First-principles data

crystal  system  functional  slab VBM vs. vacuum [eV]  E_CBM − E_vac of the slab [eV]
α-quartz SiO2(0001), geminal silanol coverage 9.7 nm⁻², after Cl replacement of 3.5 nm⁻² OH  1.44 nm² cell  HSE06//r²SCAN+rVV10  -8.81  -1.71